Simulation summary

DFT-r2SCAN predicts that Be4P6N12S [P1] has a computed electronic band gap of 3.7 eV. r2SCAN+rVV10 gives SrPtBe [P2₁3] a computed electronic band gap of 0.0 eV. r2SCAN+D4 gives TaNbO₅ [Cm] a computed electronic band gap of 2.6 eV. DFT-HSE06 gives CaSnAs2 [I4/mcm] a computed electronic band gap of 0.3 eV. DFT-HSE06 gives TlAsTeO6 [P312] a computed electronic band gap of 3.2 eV. DFT-HSE06 gives Na₂BaCe₂As₄ [R3̄m] a computed electronic band gap of 1.1 eV. DFT-r2SCAN gives NdGaSi [I4₁md] (remark: 4f levels left out) a computed electronic band gap of 0.0 eV. DFT-HSE06 predicts that Ba₂BiInO₆ [Fm3̄m] has a computed electronic band gap of 0.9 eV.